[r²SCAN+SOC] monoclinic K3LaP2S8 (P2_1/c): bandgap (r2SCAN, SOC included) = 2.74 eV
[r2SCAN meta-GGA] hexagonal Ca3MnN3 (P6_3/m): average electron effective mass = 2.30 m_e